DFT results

The etch step (*O)3SiF + H(g) → (*O)2SiHF + *O• (H• breaking the Si-O back bond, from the Si side) on F-terminated α-cristobalite SiO₂(101) (4.9 F nm⁻²) (1.63 nm² cell) was studied in HSE06-D3(BJ)//r²SCAN+rVV10 (remark: this method missed its lab check on barriers; a lower path may exist; semilocal DFT tends to lower or remove radicals' barriers; the saddle may be that of another motion), where its activation barrier relative to the adsorbed reactants equals 1.91 eV, its TS energy relative to isolated reactants equals 1.89 eV, its energy barrier for the reverse reaction equals 0.02 eV and its overall energy barrier (largest rise from any state to a later one) equals 1.91 eV.